First-principles data

| Crystal | Case | Theory | Remark | Result |
|---|---|---|---|---|
| neutral Cl atom interacting with a neutral Mo atom in vacuum | unrestricted formalism, lowest electronic state obtained | scalar-relativistic MP2 | unlike r2SCAN's | twice the total spin projection (2S_z) at 0.4 Å 1; twice the total spin projection (2S_z) at 0.45 Å 1; twice the total spin projection (2S_z) at 0.9 Å 1; twice the total spin projection (2S_z) at 1.4 Å 1; twice the total spin projection (2S_z) at 1.5 Å 3 |
| neutral Sb atom interacting with a neutral Ir atom in vacuum | unrestricted formalism, lowest electronic state obtained | scalar-relativistic Hartree-Fock | unlike r2SCAN's | twice the total spin projection (2S_z) at 0.45 Å 2; twice the total spin projection (2S_z) at 0.6 Å 2; twice the total spin projection (2S_z) at 1.4 Å 2; twice the total spin projection (2S_z) at 2 Å 2; twice the total spin projection (2S_z) at 2.2 Å 4 |
| neutral He atom interacting with a neutral Au atom in vacuum | unrestricted formalism, lowest electronic state obtained | scalar-relativistic r2SCAN | - | twice the total spin projection (2S_z) at 0.1 Å 1; twice the total spin projection (2S_z) at 0.125 Å 1; twice the total spin projection (2S_z) at 0.15 Å 1; twice the total spin projection (2S_z) at 0.2 Å 1; twice the total spin projection (2S_z) at 0.25 Å 1; twice the total spin projection (2S_z) at 0.3 Å 1 |
| neutral H atom interacting with a neutral Ca atom in vacuum | unrestricted formalism, lowest electronic state obtained | scalar-relativistic r2SCAN | spin-contaminated, so the true ground state's may differ | twice the total spin projection (2S_z) at 0.05 Å 1; twice the total spin projection (2S_z) at 0.07 Å 1; twice the total spin projection (2S_z) at 0.1 Å 1 |
| neutral Ti atom interacting with a neutral Cd atom in vacuum | unrestricted formalism, lowest electronic state obtained | scalar-relativistic r2SCAN | - | twice the total spin projection (2S_z) at 0.3 Å 0.00; twice the total spin projection (2S_z) at 0.35 Å 0.00; twice the total spin projection (2S_z) at 0.4 Å 2; twice the total spin projection (2S_z) at 0.45 Å 2; twice the total spin projection (2S_z) at 0.5 Å 2; twice the total spin projection (2S_z) at 0.6 Å 4 |
| an isolated pair of neutral La and Pt atoms | lowest electronic state found, spin-unrestricted | scalar-relativistic PBE0 | unlike r2SCAN's | twice the total spin projection (2S_z) at 0.7 Å 3 |
| neutral Pd atom interacting with a neutral Pt atom in vacuum | unrestricted formalism, lowest electronic state obtained | scalar-relativistic r2SCAN | - | twice the total spin projection (2S_z) at 2.2 Å 2 |
| neutral Zn atom interacting with a neutral I atom in vacuum | unrestricted formalism, lowest electronic state obtained | scalar-relativistic Hartree-Fock | unlike r2SCAN's | twice the total spin projection (2S_z) at 0.4 Å 3 |
| neutral Sb atom interacting with a neutral Lu atom in vacuum | unrestricted formalism, lowest electronic state obtained | scalar-relativistic r2SCAN | - | twice the total spin projection (2S_z) at 0.4 Å 0.00; twice the total spin projection (2S_z) at 0.45 Å 0.00; twice the total spin projection (2S_z) at 0.5 Å 2; twice the total spin projection (2S_z) at 0.6 Å 2; twice the total spin projection (2S_z) at 0.7 Å 2; twice the total spin projection (2S_z) at 0.8 Å 2 |
| neutral Ca atom interacting with a neutral Xe atom in vacuum | unrestricted formalism, lowest electronic state obtained | scalar-relativistic r2SCAN | - | twice the total spin projection (2S_z) at 3.75 Å 0.00; twice the total spin projection (2S_z) at 4 Å 0.00; twice the total spin projection (2S_z) at 4.4 Å 0.00 |
| neutral Mg atom interacting with a neutral Sc atom in vacuum | unrestricted formalism, lowest electronic state obtained | scalar-relativistic ωB97M-V | unlike r2SCAN's | twice the total spin projection (2S_z) at 0.9 Å 1; twice the total spin projection (2S_z) at 1.8 Å 3; twice the total spin projection (2S_z) at 2 Å 3; twice the total spin projection (2S_z) at 2.8 Å 1 |
| neutral Na atom interacting with a neutral P atom in vacuum | unrestricted formalism, lowest electronic state obtained | scalar-relativistic LDA | unlike r2SCAN's | twice the total spin projection (2S_z) at 0.15 Å 0.00; twice the total spin projection (2S_z) at 0.45 Å 2; twice the total spin projection (2S_z) at 1.6 Å 0.00 |
| neutral Na atom interacting with a neutral Br atom in vacuum | unrestricted formalism, lowest electronic state obtained | scalar-relativistic CCSD(T) | unlike r2SCAN's | twice the total spin projection (2S_z) at 0.3 Å 0.00 |
| neutral Li atom interacting with a neutral V atom in vacuum | unrestricted formalism, lowest electronic state obtained | scalar-relativistic ωB97M-V | unlike r2SCAN's | twice the total spin projection (2S_z) at 0.2 Å 0.00; twice the total spin projection (2S_z) at 0.25 Å 0.00; twice the total spin projection (2S_z) at 0.3 Å 0.00; twice the total spin projection (2S_z) at 1.1 Å 0.00; twice the total spin projection (2S_z) at 1.2 Å 0.00; twice the total spin projection (2S_z) at 1.3 Å 4 |
| neutral H atom interacting with a neutral P atom in vacuum | unrestricted formalism, lowest electronic state obtained | scalar-relativistic r2SCAN | - | twice the total spin projection (2S_z) at 0.05 Å 2; twice the total spin projection (2S_z) at 0.07 Å 2; twice the total spin projection (2S_z) at 0.1 Å 2; twice the total spin projection (2S_z) at 0.125 Å 2; twice the total spin projection (2S_z) at 0.15 Å 2; twice the total spin projection (2S_z) at 0.2 Å 2 |
| neutral N atom interacting with a neutral Os atom in vacuum | unrestricted formalism, lowest electronic state obtained | scalar-relativistic r2SCAN | - | twice the total spin projection (2S_z) at 0.5 Å 1; twice the total spin projection (2S_z) at 0.6 Å 1; twice the total spin projection (2S_z) at 0.7 Å 1; twice the total spin projection (2S_z) at 0.8 Å 1; twice the total spin projection (2S_z) at 0.9 Å 1; twice the total spin projection (2S_z) at 1 Å 1 |